First-principles data

crystal  space group  functional  remark  formation energy per atom [eV atom⁻¹]
Ti5AlC2  P-6m2  SCAN  doubtful: it includes the strain energy of another functional's geometry  -0.7
CGe5  P3m1, no. 156  r2SCAN  -  0.4